{"compound": "cubic EuFe4Sb12", "space_group": "Im-3, No. 204", "system": "neutral Fe self-interstitial, 34-atom cell, from the pure elements", "method": "PET-OMat-S (machine-learned potential)", "remark": "not the ground state", "ΔEf [eV]": 1.04}
{"compound": "Au4In", "space_group": "C2/m", "system": "neutral In-on-Au antisite, 30-atom cell, Au-rich", "method": "r²SCAN", "ΔEf [eV]": 0.43}
{"compound": "tetragonal Ag3Cu", "space_group": "P4/nmm, No. 129", "system": "neutral Cu self-interstitial, 32-atom cell, Cu-rich", "method": "r²SCAN", "ΔEf [eV]": 2.30}
{"compound": "SrYCr2O8", "space_group": "I-4m2", "system": "neutral Cr vacancy (site 1 of 2), 36-atom cell, from the pure elements", "method": "LDA", "remark": "doubtful: it includes the strain energy of another functional's geometry", "ΔEf [eV]": 12.54}
{"compound": "monoclinic K3Nb2O9Ta", "space_group": "Pm, No. 6", "system": "neutral missing Nb atom (site 1 of 2), 30-atom cell, from the pure elements", "method": "PBEsol", "ΔEf [eV]": 17.38}
{"compound": "monoclinic C8Hf3NbTa4", "space_group": "P2/m, No. 10", "system": "neutral missing Ta atom (site 1 of 3), 32-atom cell, from the pure elements", "method": "BEEF-vdW", "remark": "doubtful: it includes the strain energy of another functional's geometry", "ΔEf [eV]": 5.61}
{"compound": "tetragonal HfPt12Sc3", "space_group": "P4/mmm, No. 123", "system": "neutral missing Pt atom (site 1 of 5), 32-atom cell, from the pure elements", "method": "PBEsol", "ΔEf [eV]": 2.45}
{"compound": "hexagonal As4BrKO6", "space_group": "P6/mmm, No. 191", "system": "neutral missing O atom, 36-atom cell, from the pure elements", "method": "MACE-MPA-0+D3(BJ) (machine-learned potential)", "ΔEf [eV]": 3.33}
{"compound": "cubic MnTiF6 (manganese hexafluorotitanate)", "space_group": "Fm-3m, No. 225", "system": "neutral missing Mn atom, 32-atom cell, from the pure elements", "method": "LDA", "ΔEf [eV]": 4.98}
{"compound": "orthorhombic CuHfKS3", "space_group": "Cmcm, No. 63", "system": "neutral missing Cu atom, 36-atom cell, from the pure elements", "method": "SevenNet-0+D3(BJ) (machine-learned potential)", "ΔEf [eV]": 0.61}
{"compound": "orthorhombic AsLa2Se", "space_group": "Pmmn, No. 59", "system": "neutral missing Se atom, 32-atom cell, from the pure elements", "method": "r²SCAN", "ΔEf [eV]": 5.17}
{"compound": "tetragonal P2Ru2Sc", "space_group": "I4/mmm, No. 139", "system": "neutral Ar at an interstitial site, 25-atom cell, from the pure elements", "method": "HSE06", "remark": "doubtful: it includes the strain energy of another functional's geometry", "ΔEf [eV]": 9.16}
{"compound": "Ni6GaAl5", "space_group": "Cmmm", "system": "neutral Al vacancy (site 3 of 3), 36-atom cell, from the pure elements", "method": "PET-OMat-S (machine-learned potential)", "ΔEf [eV]": 2.51}
{"compound": "Y2Pt8P", "space_group": "Cm", "system": "neutral Pt vacancy (site 2 of 5), 33-atom cell, from the pure elements", "method": "optB88-vdW", "remark": "doubtful: it includes the strain energy of another functional's geometry", "ΔEf [eV]": 1.50}
{"compound": "rhombohedral Ca2GaMg3", "space_group": "R-3m, No. 166", "system": "neutral Ga-on-Mg antisite, 24-atom cell, from the pure elements", "method": "MACE-MPA-0 (machine-learned potential)", "ΔEf [eV]": -0.60}
{"compound": "monoclinic Ni2Si4Zr3", "space_group": "C2/m, No. 12", "system": "neutral missing Si atom (3-fold site), 27-atom cell, from the pure elements", "method": "HSE06", "remark": "doubtful: it includes the strain energy of another functional's geometry", "ΔEf [eV]": 2.47}